Simulation summary

We ran HSE06 hybrid DFT on P-vacancy defect near the interface of a pseudomorphically strained In0.5Ga0.5As epilayer on InP(001) (distance from interface 1 into InP = 8.2 Å, 4 bonds to In) (remark: one site in one model; one charge is only metastable; this method missed its lab check) and found that its (+1/-1) charge transition level above the VBM of InP is 1.05 eV and its Ec − E(+1/-1), InP is 0.28 eV.